First-principles data

1. 2H-indium arsenide, neutral In interstitial (In_i), in-plane strain: -3% biaxial, plane: (0001), cell size: 36 atoms, μ_In at the In-rich limit: PW91 (remark: doubtful: it includes the strain energy of another functional's geometry) E_form 2.50 eV
2. HfPtSi (F-43m), neutral Si vacancy, 24-atom cell, from the pure elements: MACE-MPA-0+D3(BJ) (machine-learned potential) E_form 3.36 eV
3. Pd (Fm-3m), neutral O interstitial, 27-atom cell, from the pure elements: DFT-LDA E_form 1.32 eV
4. Ga2AlAs3 (Imm2), neutral antisite Al on the Ga sublattice (Al_Ga), 30 atoms per supercell, pure elements as reference: PBE+D3 (remark: doubtful: it includes the strain energy of another functional's geometry) E_form -0.28 eV
5. Ge2InSbTe5 (P3m1), neutral Sb monovacancy (V_Sb), 36 atoms per supercell, pure elements as reference: MACE-MPA-0 (machine-learned potential) (remark: doubtful: it includes the strain energy of another functional's geometry) E_form 0.24 eV
6. WGe2 (tungsten digermanide) (I4/mmm), neutral Ge monovacancy (V_Ge), tungsten-rich, 27 atoms/cell: DFT (PBE) E_form 1.33 eV
7. InBSbAs (P3m1), neutral As-on-Sb antisite, 36-atom cell, from the pure elements: DFT (PBE) E_form 0.19 eV
8. ordered CdS0.5Se0.5 (R-3m), neutral antisite S on the Se sublattice (S_Se), 28 atoms per supercell, pure elements as reference: DFT (PBEsol) E_form -0.17 eV
9. InSb3S6 (Cm), neutral S monovacancy (V_S) (site 1 of 6), 30 atoms per supercell, pure elements as reference: r²SCAN+D4 (remark: doubtful: it includes the strain energy of another functional's geometry) E_form 1.40 eV
10. cotunnite (lead chloride), neutral Cl monovacancy (V_Cl) (4-fold site), chlorine-rich, 24 atoms/cell: DFT (PBEsol) E_form 3.13 eV
11. InAl2N3 (Cmc21), neutral Al monovacancy (V_Al) (site 1 of 2), 24 atoms per supercell, pure elements as reference: r2SCAN meta-GGA E_form 8.97 eV
12. BiSb3Te6 (P1), neutral Te monovacancy (V_Te) (site 4 of 6), 30 atoms per supercell, pure elements as reference: DFT-LDA (remark: doubtful: it includes the strain energy of another functional's geometry) E_form 1.53 eV
13. Sn3GeSi2N8 (Pm), neutral antisite Ge on the Si sublattice (Ge_Si) (site 2 of 2), 28 atoms per supercell, pure elements as reference: PBE+D3 (remark: doubtful: it includes the strain energy of another functional's geometry) E_form 2.16 eV
14. InN (F-43m), neutral N vacancy, 32-atom cell, In-rich: DFT-LDA (remark: doubtful: it includes the strain energy of another functional's geometry) E_form 1.56 eV
15. NiO (R-3m), neutral F interstitial, 28-atom cell, Ni-rich: PW91 (remark: doubtful: it includes the strain energy of another functional's geometry) E_form 2.27 eV
16. LiIn (Pm-3m), neutral Li monovacancy (V_Li), lithium-rich, 32 atoms/cell: PET-MAD-S 1.6 (machine-learned potential) E_form 0.93 eV
17. Mg2Pb (P-3m1), neutral Mg interstitial, 27-atom cell, Mg-rich: LAK (remark: doubtful: it includes the strain energy of another functional's geometry) E_form 1.38 eV
18. CaNi4PbSi2 (P-6m2), neutral antisite Si on the Pb sublattice (Si_Pb), 32 atoms per supercell, pure elements as reference: PET-OMat-S (machine-learned potential) E_form -0.22 eV
19. BiSbSeTe2, neutral Te vacancy (next to 2 Bi and 1 Sb) in a sheet, 20-atom cell, from the pure elements: r2SCAN meta-GGA (remark: doubtful: it includes the strain energy of another functional's geometry) E_form 1.49 eV
20. Ba4Zr3SnO12 (P4/mmm), neutral O vacancy (site 2 of 5), 40-atom cell, from the pure elements: DFT-LDA (remark: doubtful: it includes the strain energy of another functional's geometry) E_form 7.20 eV
21. cubic barium titanate (Pm-3m), neutral Ba monovacancy (V_Ba), 35 atoms per supercell, pure elements as reference: MACE-MPA-0 (machine-learned potential) E_form 7.87 eV
22. Zr3Fe4Sb2 (P31m), neutral antisite Zr on the Fe sublattice (Zr_Fe) (9-fold site), 27 atoms per supercell, pure elements as reference: DFT (PBEsol) E_form 1.93 eV
23. WIr3O8 (Immm), neutral N interstitial, 24-atom cell, from the pure elements: TPSS (remark: doubtful: it includes the strain energy of another functional's geometry) E_form 3.40 eV
24. TiSiO4 (titanium orthosilicate) (I-4m2), neutral Ti interstitial (Ti_i), -1.5% biaxial epitaxial strain on (001) (ordered-phase indexing), 24-atom simulation cell, elemental phases as reference: PET-OMat-S (machine-learned potential) E_form 2.83 eV
25. CuGaAl4O8 (F-43m), neutral interstitial Li (Li_i), 28 atoms per supercell, pure elements as reference: r2SCAN meta-GGA (remark: doubtful: it includes the strain energy of another functional's geometry) E_form 1.73 eV
26. FePtPd2Ni4 (Pmm2), neutral Ni monovacancy (V_Ni) (site 4 of 4), 32-atom supercell at -0.5% (010) epitaxial strain ({100} in tetragonal indexing), pure-element chemical potentials: PET-OMat-S (machine-learned potential) E_form 1.32 eV
27. ε-Fe2N-type ditungsten carbide, neutral W monovacancy (V_W), tungsten-rich, 27 atoms/cell: DFT (PBEsol) E_form 1.97 eV
28. HfTaNbC3 (P3m1), neutral C monovacancy (V_C) (next to 3 Hf and 3 Ta), 24 atoms per supercell, pure elements as reference: LAK (remark: doubtful: it includes the strain energy of another functional's geometry) E_form 1.36 eV
29. Li2Se (lithium selenide) (Immm), neutral interstitial F (F_i), in-plane strain: +0.5% biaxial, plane: (110), cell size: 24 atoms, μ_Li at the Li-rich limit: DFT-LDA (remark: doubtful: it includes the strain energy of another functional's geometry) E_form -2.14 eV
30. titanium dioxide-II (Pbcn), neutral O monovacancy (V_O), oxygen-rich, 24 atoms/cell: DFT (PBEsol) E_form 5.44 eV
31. Zr2CN (P4/mmm), neutral Zr monovacancy (V_Zr) (next to 6 N), 48 atoms per supercell, pure elements as reference: DFT (PBE) E_form 3.17 eV
32. CdHfO3 (cadmium hafnate) (Cm), neutral O monovacancy (V_O) (site 3 of 6), 30 atoms per supercell, pure elements as reference: DFT (PBEsol) (remark: doubtful: it includes the strain energy of another functional's geometry) E_form 4.56 eV